First-principles data

compound  symmetry  case  theory  result
AgH₃NBr  P2₁/m  -  HSE  calculated E_g^dir 3.899 eV
1T-ZrSe2  P-3m1  -  r²SCAN+D3(BJ)  atomic volume 25.5 Å3/atom
FeRuTi₆  -  (100) thin film, about 11 Å thick ({110} on the underlying tetragonal axes), with Mn for the outermost Fe  HSE  calculated band gap 0.00 eV
TaHf₂S₄Se₂  C2/m  freestanding sheet, 2 layers  r²SCAN+D3(BJ)  calculated band gap 0.00 eV